Computed values

| crystal | space group | theory | result | experimental value |
|---|---|---|---|---|
| hexagonal CsTl(NO<sub>3</sub>)<sub>2</sub> | P-6m2 | r²SCAN, of the electrons alone, at long wavelengths | optical refractive index 1.584; Δn 0.206 | - |
| PdP2 | C2/c | r²SCAN, of the electrons alone, at long wavelengths | optical refractive index 4.300; Δn 0.291 | - |
| cubic perovskite CsMgF<sub>3</sub> | - | r²SCAN, of the electrons alone, at long wavelengths | optical refractive index 1.540; Δn 0.000 | - |
| orthorhombic Na<sub>2</sub>CuAs | Cmcm | r²SCAN, of the electrons alone, at long wavelengths | optical refractive index 3.050; Δn 1.073 | - |
| NaLiPdSe2 | Cmc21 | r²SCAN, of the electrons alone, at long wavelengths | optical refractive index 2.791 | - |
| triclinic Rb<sub>2</sub>U<sub>3</sub>O<sub>8</sub>(IO<sub>3</sub>)<sub>4</sub> | P-1 | r²SCAN, of the electrons alone, at long wavelengths | optical refractive index 1.912; Δn 0.337 | - |
| trigonal CuScS<sub>2</sub> | P3m1 | r²SCAN, of the electrons alone, at long wavelengths | optical refractive index 3.052; Δn 0.002 | - |
| Ca3Sc2Si3O12 | Ia-3d | r²SCAN, of the electrons alone, at long wavelengths | optical refractive index 1.824; Δn 0.000 | - |
| monoclinic Pr<sub>2</sub>ScIrO<sub>6</sub> | P2<sub>1</sub>/c | r²SCAN, of the electrons alone, at long wavelengths | optical refractive index 2.330; Δn 0.055 | - |
| trigonal BaBe<sub>2</sub>(PO<sub>4</sub>)<sub>2</sub> | P-3 | r²SCAN, of the electrons alone, at long wavelengths | optical refractive index 1.596; Δn 0.013 | BaBe2(PO4)2 (minjiangite, P6/mmm): refractive index 1.587 (single crystal, at 589 nm, in the basal plane) |
| rhombohedral P<sub>4</sub>O<sub>10</sub> | R3c | r²SCAN, of the electrons alone, at long wavelengths | optical refractive index 1.403; Δn 0.000 | refractive index 1.47 (hexagonal), size of the birefringence 0.002 (hexagonal) |
| orthorhombic Na<sub>8</sub>(HPO<sub>4</sub>)(PO<sub>4</sub>)<sub>2</sub> | Pmn2<sub>1</sub> | r²SCAN, of the electrons alone, at long wavelengths | optical refractive index 1.463; Δn 0.013 | - |
| cubic ordered Na<sub>0.75</sub>Li<sub>2.25</sub>As | Pm-3m | r²SCAN, of the electrons alone, at long wavelengths | optical refractive index 2.636; Δn 0.000 | - |
| Ba2ZnWO6 | Fm-3m | r²SCAN, of the electrons alone, at long wavelengths | optical refractive index 2.137; Δn 0.000 | - |
| trigonal CsLuS<sub>2</sub> | P-3m1 | r²SCAN, of the electrons alone, at long wavelengths | optical refractive index 2.161; Δn 0.101 | - |
| LaPaO4 | I41/amd | r²SCAN, of the electrons alone, at long wavelengths | optical refractive index 2.274; Δn 0.033 | - |